Simulation summary

## Cu4Cd3SnBi4 [P-43m]
MACE-MPA-0 (machine-learned potential) results
Hill-averaged shear modulus G_H: 14.44 GPa
Young's modulus (Voigt–Reuss–Hill average): 39.75 GPa
largest normal-mode wavenumber at the simulation cell's Brillouin-zone center: 116.2 cm⁻¹
mixing energy relative to CuSnBi and CuCdBi in the F-43m structure: -1.374 meV/atom
Voigt-Reuss-Hill Poisson ratio ν_VRH: 0.376
longitudinal wave velocity of the polycrystalline aggregate: 2.844 km s⁻¹

## YSc2In2N5 [R3m]
PET-MAD-S 1.6 (machine-learned potential) results
Hill-averaged shear modulus G_H: 109.2 GPa
Young's modulus (Voigt–Reuss–Hill average): 272.6 GPa
elastic stiffness coefficient c11: 354.3 GPa
elastic stiffness coefficient c12: 102.6 GPa
elastic stiffness coefficient c13: 86.90 GPa
elastic stiffness coefficient c33: 359.1 GPa

## ordered ZnSn0.5Ge0.5O3 [R3]
rigid-ion Morse (force field) results
Hill-averaged shear modulus G_H: 108.9 GPa
Young's modulus (Voigt–Reuss–Hill average): 278.4 GPa
largest normal-mode wavenumber at the simulation cell's Brillouin-zone center: 841.9 cm⁻¹
mixing energy relative to ZnSnO3 and ZnGeO3 in the R3c structure: 5.335 meV/atom
Voigt-Reuss-Hill Poisson ratio ν_VRH: 0.279
longitudinal wave velocity of the polycrystalline aggregate: 7.227 km s⁻¹

## Pd6AuZn2 [Fmmm]
MACE-MPA-0 (machine-learned potential) results
Hill-averaged shear modulus G_H: 46.73 GPa
Young's modulus (Voigt–Reuss–Hill average): 126.6 GPa
Voigt-Reuss-Hill Poisson ratio ν_VRH: 0.355
longitudinal wave velocity of the polycrystalline aggregate: 4.234 km s⁻¹
transverse wave speed c_T in a polycrystalline solid: 2.009 km s⁻¹
θ_D from elastic constants: 270.5 K

## HfGe2BiO8 [I-4m2]
SevenNet-0 (machine-learned potential) results
Hill-averaged shear modulus G_H: 59.24 GPa
Young's modulus (Voigt–Reuss–Hill average): 157.4 GPa
elastic stiffness coefficient c11: 251.1 GPa
elastic stiffness coefficient c12: 60.45 GPa
elastic stiffness coefficient c13: 113.3 GPa
elastic stiffness coefficient c33: 333.9 GPa

## Fe3Pt4Ni2 [C2/m]
SevenNet-0 (machine-learned potential) results
Hill-averaged shear modulus G_H: 42.44 GPa
Young's modulus (Voigt–Reuss–Hill average): 118.8 GPa
Voigt-Reuss-Hill Poisson ratio ν_VRH: 0.399
longitudinal wave velocity of the polycrystalline aggregate: 4.144 km s⁻¹
transverse wave speed c_T in a polycrystalline solid: 1.697 km s⁻¹
θ_D from elastic constants: 241.1 K

## Rh3NiZn4 [P4/mmm]
PET-OMat-S (machine-learned potential) results
Hill-averaged shear modulus G_H: 68.62 GPa
Young's modulus (Voigt–Reuss–Hill average): 180.3 GPa
elastic stiffness coefficient c11: 213.4 GPa
elastic stiffness coefficient c12: 135.3 GPa
elastic stiffness coefficient c13: 133.9 GPa
elastic stiffness coefficient c33: 220.8 GPa

## Cs5HBr4 [I4/mmm]
PET-OMat-S (machine-learned potential) results
Hill-averaged shear modulus G_H: 5.13 GPa
Young's modulus (Voigt–Reuss–Hill average): 13.15 GPa
elastic stiffness coefficient c11: 16.54 GPa
elastic stiffness coefficient c12: 9.93 GPa
elastic stiffness coefficient c13: 3.81 GPa
elastic stiffness coefficient c33: 21.90 GPa

## Au3In5Sn [Imm2]
MACE-MPA-0 (machine-learned potential) results
Hill-averaged shear modulus G_H: 16.86 GPa
Young's modulus (Voigt–Reuss–Hill average): 45.90 GPa
Voigt-Reuss-Hill Poisson ratio ν_VRH: 0.361
longitudinal wave velocity of the polycrystalline aggregate: 2.870 km s⁻¹
transverse wave speed c_T in a polycrystalline solid: 1.338 km s⁻¹
θ_D from elastic constants: 153.1 K

## CrCoNiPt [Pmmm]
PET-OMat-S (machine-learned potential) results
Hill-averaged shear modulus G_H: 109.4 GPa
Young's modulus (Voigt–Reuss–Hill average): 266.6 GPa
mixing energy relative to CrCoPt2 and CrCoNi2 in the P4/mmm structure: -17.40 meV/atom
Voigt-Reuss-Hill Poisson ratio ν_VRH: 0.218
longitudinal wave velocity of the polycrystalline aggregate: 4.995 km s⁻¹
transverse wave speed c_T in a polycrystalline solid: 2.999 km s⁻¹

## cubic SrSnO3 [Pm-3m]
hybrid DFT (HSE06) results
Hill-averaged shear modulus G_H: 99.75 GPa
Young's modulus (Voigt–Reuss–Hill average): 249.4 GPa
elastic stiffness coefficient c11: 318.4 GPa
elastic stiffness coefficient c12: 90.05 GPa
elastic stiffness coefficient c44: 91.16 GPa
Voigt-Reuss-Hill Poisson ratio ν_VRH: 0.250

## PtNiCuRu [Imm2]
DFT-PBEsol results
Hill-averaged shear modulus G_H: 87.65 GPa
Young's modulus (Voigt–Reuss–Hill average): 235.7 GPa
largest normal-mode wavenumber at the simulation cell's Brillouin-zone center: 249.4 cm⁻¹
mixing energy relative to PtNiCu2 and PtNiRu2 in the P4mm structure: 134.8 meV/atom
Voigt-Reuss-Hill Poisson ratio ν_VRH: 0.344
longitudinal wave velocity of the polycrystalline aggregate: 5.186 km s⁻¹

## Y3Ag2Si4 [C2/m]
PET-OMat-S (machine-learned potential) results
Hill-averaged shear modulus G_H: 46.94 GPa
Young's modulus (Voigt–Reuss–Hill average): 118.9 GPa
Voigt-Reuss-Hill Poisson ratio ν_VRH: 0.266
longitudinal wave velocity of the polycrystalline aggregate: 5.212 km s⁻¹
transverse wave speed c_T in a polycrystalline solid: 2.942 km s⁻¹
θ_D from elastic constants: 357.5 K

## YMo2W2Cu3O12 [C2/m]
MACE-MPA-0 (machine-learned potential) results
Hill-averaged shear modulus G_H: 55.55 GPa
Young's modulus (Voigt–Reuss–Hill average): 152.4 GPa
largest normal-mode wavenumber at the simulation cell's Brillouin-zone center: 658.6 cm⁻¹
mixing energy relative to YW4Cu3O12 and YMo4Cu3O12 in the Im-3 structure: -30.13 meV/atom
Voigt-Reuss-Hill Poisson ratio ν_VRH: 0.372
longitudinal wave velocity of the polycrystalline aggregate: 6.086 km s⁻¹

## Y3Se2S2 [C2/m]
MACE-MPA-0 (machine-learned potential) results
Hill-averaged shear modulus G_H: 31.38 GPa
Young's modulus (Voigt–Reuss–Hill average): 77.27 GPa
Voigt-Reuss-Hill Poisson ratio ν_VRH: 0.231
longitudinal wave velocity of the polycrystalline aggregate: 4.474 km s⁻¹
transverse wave speed c_T in a polycrystalline solid: 2.645 km s⁻¹
θ_D from elastic constants: 295.0 K

## La3CoAl3Si2 [P-62m]
PET-OMat-S (machine-learned potential) results
Hill-averaged shear modulus G_H: 46.68 GPa
Young's modulus (Voigt–Reuss–Hill average): 116.1 GPa
elastic stiffness coefficient c11: 110.3 GPa
elastic stiffness coefficient c12: 39.03 GPa
elastic stiffness coefficient c13: 62.28 GPa
elastic stiffness coefficient c33: 150.3 GPa

## LaScO3 (lanthanum scandate) [R3c]
DFT (r2SCAN) results
Hill-averaged shear modulus G_H: 78.43 GPa
Young's modulus (Voigt–Reuss–Hill average): 197.1 GPa
Voigt-Reuss-Hill Poisson ratio ν_VRH: 0.257
longitudinal wave velocity of the polycrystalline aggregate: 6.464 km s⁻¹
transverse wave speed c_T in a polycrystalline solid: 3.697 km s⁻¹
θ_D from elastic constants: 514.6 K

## ordered Hf0.25Zr0.25Ti0.5S2 [C2/m]
MACE-MPA-0+D3(BJ) (machine-learned potential) results
Hill-averaged shear modulus G_H: 25.77 GPa
Young's modulus (Voigt–Reuss–Hill average): 64.66 GPa
Voigt-Reuss-Hill Poisson ratio ν_VRH: 0.255

## Ag8P [I4/mmm]
PET-OMat-S (machine-learned potential) results
Hill-averaged shear modulus G_H: 15.01 GPa
Young's modulus (Voigt–Reuss–Hill average): 42.58 GPa
elastic stiffness coefficient c11: 116.5 GPa
elastic stiffness coefficient c12: 60.09 GPa
elastic stiffness coefficient c13: 84.32 GPa
elastic stiffness coefficient c33: 90.62 GPa

## Ag3Cu4 [Cm]
EAM (force field) results
Hill-averaged shear modulus G_H: 35.62 GPa
Young's modulus (Voigt–Reuss–Hill average): 97.90 GPa
Voigt-Reuss-Hill Poisson ratio ν_VRH: 0.374
longitudinal wave velocity of the polycrystalline aggregate: 4.284 km s⁻¹
transverse wave speed c_T in a polycrystalline solid: 1.921 km s⁻¹
θ_D from elastic constants: 266.4 K

## Sr2CdGe2OS6 [P-421m]
DFT (r2SCAN) results
Hill-averaged shear modulus G_H: 18.92 GPa
Young's modulus (Voigt–Reuss–Hill average): 49.77 GPa
elastic stiffness coefficient c11: 74.74 GPa
elastic stiffness coefficient c12: 35.13 GPa
elastic stiffness coefficient c13: 25.86 GPa
elastic stiffness coefficient c33: 80.13 GPa

## Sc3Zr [P4/mmm]
PET-OMat-S (machine-learned potential) results
Hill-averaged shear modulus G_H: 22.55 GPa
Young's modulus (Voigt–Reuss–Hill average): 59.75 GPa
elastic stiffness coefficient c11: 96.15 GPa
elastic stiffness coefficient c12: 27.79 GPa
elastic stiffness coefficient c13: 47.54 GPa
elastic stiffness coefficient c33: 74.06 GPa

## TiTaNbRh [F-43m]
MACE-MPA-0 (machine-learned potential) results
Hill-averaged shear modulus G_H: 65.19 GPa
Young's modulus (Voigt–Reuss–Hill average): 179.6 GPa
elastic stiffness coefficient c11: 385.0 GPa
elastic stiffness coefficient c12: 172.8 GPa
elastic stiffness coefficient c44: 46.55 GPa
Voigt-Reuss-Hill Poisson ratio ν_VRH: 0.377

## PbBi2O6 [P-31m]
DFT (r2SCAN) results
Hill-averaged shear modulus G_H: 36.68 GPa
Young's modulus (Voigt–Reuss–Hill average): 96.46 GPa
elastic stiffness coefficient c11: 184.0 GPa
elastic stiffness coefficient c12: 101.3 GPa
elastic stiffness coefficient c13: 56.34 GPa
elastic stiffness coefficient c33: 81.80 GPa